According to r2SCAN meta-GGA, Y3NiAl3Sn2 (P-62m, #189) has a ΔEf of -0.68 eV/atom. At the r2SCAN meta-GGA level, Nb14WPt (Cmmm, #65) shows an interband part of Im ε(ω) at a photon energy of 3 eV of 19 and an interband part of Im ε(ω) at a photon energy of 5 eV of 18. According to r2SCAN shifted to the HSE06 gap with spin–orbit coupling, Li2PbGeSe4 (I-42m) has a long-wavelength index of refraction of 2.88, an electronic dielectric constant of 8.32, a refractive index n (λ = 589 nm) of 3.48, an optical anisotropy Δn in the long-wavelength limit of 0.043, a birefringence Δn at 589 nm of 0.072 and a direct-transition absorption onset at α = 1 × 10⁴ cm⁻¹ of 1.77 eV. According to r2SCAN meta-GGA, Sc2MgZrRh4 (R-3m, #166) has an average Bader charge of Sc of 1.58 e, an average Bader charge of Mg of 1.57 e, an average Bader charge of Zr of 1.64 e and an average Bader charge of Rh of -1.59 e. At the r2SCAN+rVV10 level, Cs2TiI2Br4 (I4/mmm, #139) shows a Ti quadrupolar coupling constant CQ (absolute value) of 10.3 MHz, a highest NQR transition frequency for Ti of 2.22 MHz, a Vzz(I) of 31.1 ×10²¹ V/m², a quadrupole asymmetry parameter for iodine of 0.00, an I quadrupolar coupling constant CQ (absolute value) of 518 MHz and a highest NQR transition frequency for I of 155 MHz. According to r2SCAN+rVV10 shifted to the HSE06 gap, RbTlI2 (P4/mmm) has a long-wavelength index of refraction of 2.19, an electronic dielectric constant of 4.81, a refractive index n (λ = 589 nm) of 2.33, an optical anisotropy Δn in the long-wavelength limit of 0.006, a birefringence Δn at 589 nm of 0.015 and a νd of 11. According to r2SCAN+rVV10, C5H10N7NaO2 (P-1) has an average Bader volume of Na of 8.9 Å3, an average Bader volume of C of 8.0 Å3, an average Bader volume of O of 20.0 Å3, an average Bader volume of N of 13.4 Å3 and an average Bader volume of H of 4.4 Å3. At the GW (G₀W₀@r2SCAN) level, ordered GaAs0.875P0.125 (F-43m, #216) shows a computed bandgap energy of 1.61 eV. According to r2SCAN meta-GGA, Ca3Ni2In7 (Cmmm) has an interband part of Im ε(ω) at a photon energy of 3 eV of 8.8 and an interband part of Im ε(ω) at a photon energy of 5 eV of 5.7. At the r2SCAN meta-GGA level, ordered Hf0.5Zr0.5Al (Amm2, #38) shows an interband part of Im ε(ω) at a photon energy of 3 eV of 14 and an interband part of Im ε(ω) at a photon energy of 5 eV of 11. At the r2SCAN meta-GGA level, Ba7Hf(BO3)6 (R-3, #148) shows a computed minimum vertical band gap in the presence of SOC of 4.95 eV. At the r2SCAN meta-GGA level, TaV5C4 (C2/m, #12) shows an unscreened Drude plasma energy of 2.74 eV, a smallest principal value of unscreened ħω_p of 2.22 eV, a lowest plasmon energy of 23.53 eV, a solar-weighted absorptance of an optically thick sample of 43 %, a daylight transmission at 10 nm thickness of 20 % and a width of the energy range where the principal components of Re ε differ in sign of 0.00 eV. At the r2SCAN+rVV10 level, CuHg2GaTe4 (I-4, #82) shows an average Bader charge of Cu of 0.22 e, an average Bader charge of Hg of 0.16 e, an average Bader charge of Ga of 0.69 e and an average Bader charge of Te of -0.31 e. According to r2SCAN meta-GGA, LaMgPdGa2 (Imm2, #44) has a bulk elastic modulus of 78 GPa. At the r2SCAN meta-GGA level, Cu3Ir3S8 (R-3m, #166) shows a mean interband ε″ (800–2500 nm) of 15. At the r2SCAN meta-GGA level, CaPd2Au (R-3m, #166) shows a plasma frequency ωp of 3.63 eV, an rms electron group velocity at EF of 5.02 ×10⁵ m/s, a resistivity–mean free path product (ρλ) of 19.9 ×10⁻¹⁶ Ω m², an ωp,min of 3.41 eV, a largest intraband plasma frequency of 4.02 eV and a ρλ along the most favorable axis of 17.7 ×10⁻¹⁶ Ω m². At the r2SCAN shifted to the HSE06 gap level, Li2CdO2 (P-3m1) shows a direct-transition absorption onset at α = 1 × 10⁴ cm⁻¹ of 4.04 eV, a computed absorption edge offset above Eg of 0.43 eV, a direct-transition absorption onset at α = 10 × 10⁴ cm⁻¹ of 4.53 eV, a direct contribution to the absorption coefficient at 589 nm of 0.00 per μm and an ideal solar cell efficiency η (thickness L = 0.5 μm, direct absorption) of 0.0 %. At the r2SCAN+rVV10 level, ordered La3PTe0.5Se1.5 (C2/m, #12) shows a Vzz(P) of 0.40 ×10²¹ V/m², a quadrupole asymmetry parameter for phosphorus of 0.19, a Vzz(Te) of 0.76 ×10²¹ V/m² and a quadrupole asymmetry parameter for tellurium of 0.57. At the r2SCAN meta-GGA level, MgNbNi2 (P4/mmm, #123) shows a ΔEf of -0.12 eV/atom. According to r2SCAN+rVV10, CaAuBr4 (P21/c, #14) has a conduction-band effective mass of 9.10 m0. According to r2SCAN meta-GGA, RbCaRu2O8 (P-3m1, #164) has a net spin moment of 0.25 μB/atom. According to HSE06 hybrid DFT, SrMgO2 (Pnma, #62) has a computed bandgap energy of 5.25 eV. According to r2SCAN meta-GGA, La6Zn5Si (Cmmm) has an average Bader volume of La of 25.2 Å3, an average Bader volume of Zn of 26.8 Å3 and an average Bader volume of Si of 31.0 Å3. According to r2SCAN with spin–orbit coupling, Tl3ICl2 (Immm, #71) has a spin-splitting energy ΔE (VB) of 0.00 meV, a spin-splitting parameter α of the valence band of 0.00 eV Å, a spin-splitting energy ΔE (CB) of 0.00 meV and a conduction-band spin-splitting constant α of 0.00 eV Å. According to r2SCAN meta-GGA, Ce3Pd4Si4 (Immm) has a volume scaling exponent of the magnetic moment of 1.31 and a bulk modulus of 99.8 GPa. According to r2SCAN meta-GGA, Zr6Pt7Al16 (Fm-3m, #225) has a real relative permittivity (n² − k²) at 633 nm of 8.3 and an imaginary part of the dielectric constant at a wavelength of 633 nm of 19. At the r2SCAN+rVV10 level, C10H20N4O4S (P-1, #2) shows a C24 of 21.6 GPa, a C25 of -13.4 GPa, a C26 of -15.9 GPa, a C34 of 34.1 GPa, a C35 of -21.6 GPa and a C36 of -16.5 GPa. At the r2SCAN meta-GGA level, Pd5Cu6Au (Cmmm) shows a C44 of 104 GPa, a C55 of 104 GPa and a C66 of 17.5 GPa. According to r2SCAN+rVV10, SrAu2Bi (Fm-3m, #225) has a computed Eg^SOC of 0.00 eV. At the r2SCAN meta-GGA level, Gd2Mn3Sb4S12 (P-1, #2) shows a Curie–Weiss temperature of -58 K. According to r2SCAN meta-GGA, Ca2LaTaO6 (R-3, #148) has a mn* parallel to the (001) plane of 0.89 m0 and an electron effective mass along the c axis of 0.81 m0. According to r2SCAN meta-GGA, Sc4Pd3Ge (R-3m, #166) has an interband part of Im ε(ω) at a photon energy of 0.5 eV of 35, an interband part of Im ε(ω) at a photon energy of 0.75 eV of 34, an interband part of Im ε(ω) at a photon energy of 1 eV of 20, an interband part of Im ε(ω) at a photon energy of 1.25 eV of 15, an interband part of Im ε(ω) at a photon energy of 1.5 eV of 11 and an interband part of Im ε(ω) at a photon energy of 2 eV of 8.1.